DFT results

DFT-r2SCAN gives an O atom (neighbours Zn at 1.96 Å (which has 4 O), Zn at 1.99 Å (5 O), Zn at 2.07 Å (4 O), In at 2.18 Å (5 O)) in amorphous In-Ga-Zn oxide (In:Ga:Zn = 5:1:6) (defect-free, quenched sample 4) (remark: not checked against measurements; a learned potential made the glass) an initial-state O 1s binding-energy shift (relative to its element's mean in the defect-free film) of -0.02 eV.

r²SCAN on r²SCAN+rVV10 geometries predicts that an N atom (in C3H9AlN; bonded to 3 C and Al) of reacted AlH3(NMe3) (split into C3H9AlN (on Ir) and 3 × H (on Ir)) on bare Ir(111) (coverage 0.98 per nm²) (remark: other products may be lower) has a Bader charge of N (ground state) of -1.31 e.

transition-state theory with Eckart tunneling on r²SCAN-D4//ωB97X-D3(BJ) gives the gas-phase abstraction Pt(CH3)2(cod) + OH → Pt(cyclo[CH2CH2CHCHCH2CHCHCH])(CH3)2 + H2O (cod: 1,5-cyclooctadiene) (remark: not checked against measurements; overstated, as the saddle lies below the reactants) a log10 of the rate constant in cm³ molecule⁻¹ s⁻¹ (100 °C, high-pressure limit) of -9.3, a log10 of the rate constant in cm³ molecule⁻¹ s⁻¹ (200 °C, high-pressure limit) of -9.3, a log10 of the rate constant in cm³ molecule⁻¹ s⁻¹ (300 °C, high-pressure limit) of -9.5 and a log10 of the rate constant in cm³ molecule⁻¹ s⁻¹ (400 °C, high-pressure limit) of -9.8.

DFT (LDA) predicts that wurtzite AlN with Yb on 16.7% of the cation sites (stress-free, one quasi-random Al40Yb8N48 cell) (remark: the same calculation in HSE06 missed its lab check; 4f levels left out) has a calculated band gap (counting any defect levels) of 3.68 eV.